DFT results

crystal	symmetry	system	method	result	experiment
Tl3BeCl5	I4/mcm	-	r²SCAN+rVV10	E_f -1.42 eV/atom	-
AlGaS3	P321	-	r²SCAN+rVV10	average volume per atom 20.5 Å³ per atom	-
AgI4Tl3	Pmmn	(101) slab	r²SCAN+rVV10	surface energy per unit area 0.26 J m-2	-
CuK2Ni4Sn3	I4/mmm	-	r²SCAN+rVV10	bulk elastic modulus 23 GPa	-
Co8Fe3Ge4Ti	Pm-3m	-	r²SCAN	maximum local magnetic moment 3.12 μB; saturation magnetisation μ_0M_s 1.24 T; magnitude of the spin polarisation of the Fermi-level density of states 100 %; energy gain of the FM state over the most stable alternative spin configuration 66 meV per magnetic atom	-
YSnF7	P21	-	r²SCAN+rVV10	electron DOS mass 0.80 m_0; DOS effective mass md* for holes 16.01 m_0; minimum interband spacing to the next-higher band over near-edge electron states 0.85 eV; effective electron mass mn* in the direction of lowest mass 0.78 m_0; m*e along the heaviest axis 0.90 m_0; absolute CBM offset between spin channels 0.00 eV	-
Fr2Mo2O7	P-1	-	r²SCAN	E_f -2.21 eV/atom	-
Li2PtSb	F-43m	-	r²SCAN+rVV10	modulus of rigidity (G) 36 GPa; E 95 GPa	-
BiSI	P-3m1	(0001) surface	r²SCAN+rVV10	VBM depth below vacuum 6.07 eV	BiSI (Pnma): ionisation energy = 6.1 eV (approximate, BiOI contamination on sample surface)
MnPZr	Pnma	-	r²SCAN	E_f -1.10 eV/atom	-
AuBBaK2O3	P63/mmc	H at an interstitial site	r²SCAN, against HSE06's band edges	ΔE_form(H_i, q = +1, EF = E_VBM) for a H2 gas reservoir -1.17 eV	-
Ce6NbO12	R-3	-	r²SCAN	bulk elastic modulus 146 GPa	-
B6SiTa2Ti2	P-6m2	-	r²SCAN	bulk elastic modulus 258 GPa	-
Mg13Hg4Al12	I-43m	(110) surface	r²SCAN	surface energy per unit area 0.71 J m-2	-
Ir2ZnZr	Fm-3m	(100) slab	r²SCAN	surface energy per unit area 2.46 J m-2	-
C2Re2W	P63/mmc	rich: C	r²SCAN	surface energy of the most stable facet and termination in the C-rich limit 3.75 J m-2; C-rich-limit work function ϕ of the energetically favoured termination of the easiest-to-form face 5.11 eV	-